| compound | symmetry | system | functional | remark | highest zone-center phonon [cm-1] |
|---|---|---|---|---|---|
| Al2InSc2N5 | C2/m | +2% (001) biaxial strain, out-of-plane dimension fixed | r²SCAN | without LO-TO splitting | 717 |
| SnZrY | P4/nmm | - | r²SCAN | without LO-TO splitting | 215 |